Simulation summary

[rev-vdW-DF2] COOH coadsorbed with acac on Ru(0001) (acac preadsorbed at 2.5 nm⁻²), 1.59 nm² cell, acac: acetylacetonate: Bader charge on the adsorbate (net) = -0.44 e, adsorption-induced work function change = -0.18 eV, highest-frequency harmonic mode of the adsorbate = 3133 cm-1
[rev-vdW-DF2] CH2CH2I adsorbed on Mo(110) precovered with 5.3 I per nm², 1.12 nm² cell (remark: the layer rearranges into a higher form than its reference, and a lower one may exist): Bader charge on the adsorbate (net) = -0.51 e, adsorption-induced work function change = 0.44 eV, highest-frequency harmonic mode of the adsorbate = 3084 cm-1
[rev-vdW-DF2] RhO(MeCp) adsorbed on Rh(100) (remark: a bond is so stretched that an adsorbate may be little more than its pieces): Bader charge on the adsorbate (net) = -0.60 e, ΔΦ_ads at an area of 1.16 nm² per adsorbate = -0.78 eV, highest-frequency harmonic mode of the adsorbate = 3090 cm-1
[r2SCAN+rVV10] InMe3 adsorbed on GaN(10-10), with one OH on each top Ga and one H on each top N, coverage 1.01 per nm², intact (remark: at best metastable, as a reacted form is lower in r2SCAN+rVV10): Bader charge on the adsorbate (net, positive for electron loss) = -0.03 e, vacuum-level change caused by the adsorbate = 0.36 eV
[rev-vdW-DF2] Al(N(CH3)2)Cl adsorbed on Al/Cu-terminated θ-CuAl2(101): Bader charge on the adsorbate (net) = -0.05 e, ΔΦ_ads at an area of 1.41 nm² per adsorbate = -0.17 eV, highest-frequency harmonic mode of the adsorbate = 3001 cm-1
[rev-vdW-DF2] HI adsorbed on Al-terminated Al3Ta(110) precovered with 6.5 I per nm², 1.4 nm² cell (remark: the layer has a lower arrangement that the search missed): Bader charge on the adsorbate (net) = -0.03 e, adsorption-induced work function change = 0.11 eV, highest-frequency harmonic mode of the adsorbate = 1973 cm-1
[r2SCAN+rVV10] WF6 adsorbed on GaAs(100)-(2×2), ending in As-S pairs, coverage 0.78 per nm², intact (remark: the gap nearly closes, so it's sensitive to the cell and method): Bader charge on the adsorbate (net, positive for electron loss) = -0.12 e, vacuum-level change caused by the adsorbate = -0.07 eV
[rev-vdW-DF2] HCOOH adsorbed on the Ir(211) surface precovered with 12.8 × 10^14 F atoms/cm², 1.09 nm² cell: Bader charge on the adsorbate (net) = 0.22 e, adsorption-induced work function change = -0.76 eV, highest-frequency harmonic mode of the adsorbate = 3048 cm-1
[rev-vdW-DF2] RhCl(CO)₂ adsorbed on (110)-oriented, Al/Rh-terminated RhAl after prior adsorption of 5.9 Cl atoms per nm², 1.01 nm² cell (remark: an adsorbed state may be short-lived): Bader charge on the adsorbate (net) = -1.21 e, adsorption-induced work function change = 0.38 eV, highest-frequency harmonic mode of the adsorbate = 2027 cm-1
[rev-vdW-DF2] SiHCl₃ on the N(CH₃)₂-modified Mo₃Si(110) slab (silicon termination, initial N(CH₃)₂ surface density 3.7 per nm²), 1.35 nm² cell (remark: the search may have missed a lower arrangement of the layer): Bader charge on the adsorbate (net) = -0.01 e, adsorption-induced work function change = 0.20 eV, highest-frequency harmonic mode of the adsorbate = 2219 cm-1
[rev-vdW-DF2] Pt(CH3)Cp adsorbed on Pt(111) (remark: an adsorbate's ring lies on the surface, and has nearly left its metal): Bader charge on the adsorbate (net) = 0.21 e, ΔΦ_ads at an area of 1.29 nm² per adsorbate = -1.13 eV, highest-frequency harmonic mode of the adsorbate = 3093 cm-1
[rev-vdW-DF2] atomic I adsorbed on Co/Si-terminated CoSi(100) precovered with 13.7 Si per nm², 1.17 nm² cell: Bader charge on the adsorbate (net) = -0.46 e, adsorption-induced work function change = 0.31 eV, highest-frequency harmonic mode of the adsorbate = 137 cm-1